Simulation summary

In2Te5 (diindium pentatelluride), two-dimensional (2D) nanosheet
functional: HSE06@PBE
VBM depth below vacuum: 5.3 eV

Mg2CdZnO4 [Amm2], (010)-oriented surface, 8.0 Å thick film
functional: DFT (PBE)
VBM depth below vacuum: 4.8 eV